The Sr_Zr–Si_Zr center in monoclinic zirconium dioxide (charge state -2) was studied in r2SCAN (remark: such values missed their lab check), where its initial-state O 1s binding-energy shift from the perfect crystal (one atom 4.5 Å from the defect's centre) equals -0.53 eV.